Task: estimate the r²SCAN+rVV10 result for the (10-11) surface plane of NiCu₂ (space group P-3m1) (10.2-Å-thick slab).
Answer: vacuum work function 5.09 eV

Task: estimate the r2SCAN result for VPd14Al (space group P4/mmm).
Answer: a-axis length 5.509 angstrom and length of lattice vector c 7.752 angstrom

Task: estimate the PBEsol result for the (10-10) surface of ZrNi2Si (space group P63/mmc) (6.8 Å film).
Answer: γ_surf 2.82 J m⁻²

Experimentally, undoped SiSe2 (phase not stated) has a band gap of 2.4 eV.
Q: What does B3LYP give for an antimony-on-silicon substitution in orthorhombic SiSe₂ (space group Ibam) (1 of 16 replaced) (remark: doubtful)?
A: The calculated largest Eg near the Fermi energy is 1.323 eV.